LiSb3O8 in P21/c, at 6 GPa; DFT-PBEsol; longest Li–neighbour distance in the first coordination sphere 2.086 Å; volume strain εV -3.816 %
Li2GaAlO4 in C2/m, -3% biaxial strain in the (010) plane; DFT-PBEsol; longest Li–neighbour distance in the first coordination sphere 2.099 Å; out-of-plane strain normal to (010) 1.236 %
LiSb2 (lithium antimonide) in Cmcm, +1.5% biaxial strain in the (100) plane; DFT-PBEsol; longest Li–neighbour distance in the first coordination sphere 3.280 Å
Li2MnCl4 (lithium manganese chloride) in Fmmm; DFT-PBE; longest Li–neighbour distance in the first coordination sphere 2.619 Å
monoclinic Li2CO3, -0.75% biaxial strain in the (100) plane; DFT-PBE; longest Li–neighbour distance in the first coordination sphere 2.031 Å; out-of-plane strain normal to (100) 0.510 %
CsLiH4SO5 in Cm, -3% biaxial strain in the (001) plane; DFT-PBE; longest Li–neighbour distance in the first coordination sphere 1.976 Å; out-of-plane strain normal to (001) 3.087 %
beta-Li3PO4 in Pmn21, +1.6% uniaxial strain along [001]; DFT-PBE; longest Li–neighbour distance in the first coordination sphere 2.034 Å; ⟨ε⊥⟩ -0.315 %
LiBO2 in P21/c, -1.5% uniaxial strain along [001]; DFT-PBEsol; longest Li–neighbour distance in the first coordination sphere 1.982 Å; ⟨ε⊥⟩ 0.047 %
LiSi2N3 in Cmc21; DFT (LDA); longest Li–neighbour distance in the first coordination sphere 2.163 Å
monoclinic LiVO3 in C2/c, -3% uniaxial strain along [001]; DFT-PBEsol; longest Li–neighbour distance in the first coordination sphere 2.204 Å; ⟨ε⊥⟩ 1.037 %
NaLiC2 in C2/c, +1.5% biaxial strain in the (001) plane; DFT-PBE; longest Li–neighbour distance in the first coordination sphere 2.395 Å; out-of-plane strain normal to (001) -1.341 %
LiAlNb2O6 (lithium aluminum niobium oxide) in Pmm2, at 2 GPa; DFT-r2SCAN; longest Li–neighbour distance in the first coordination sphere 2.245 Å; volume strain εV -1.777 %
LiNbO3 in C2/m, +0.5% uniaxial strain along [010]; DFT-PBEsol; longest Li–neighbour distance in the first coordination sphere 2.066 Å; ⟨ε⊥⟩ -0.038 %
Li5HfP3 (lithium hafnium phosphide) in C2/c, -2.4% biaxial strain in the (001) plane; DFT-PBE; longest Li–neighbour distance in the first coordination sphere 3.116 Å; out-of-plane strain normal to (001) 1.445 %
LiTaO3 (lithium tantalum oxide) in Cmcm, -1% biaxial strain in the (100) plane; DFT-PBEsol; longest Li–neighbour distance in the first coordination sphere 2.062 Å; out-of-plane strain normal to (100) 0.851 %
Na7LiB4O10 in P1, -1% biaxial strain in the (001) plane; DFT-PBE; longest Li–neighbour distance in the first coordination sphere 2.222 Å; out-of-plane strain normal to (001) 0.943 %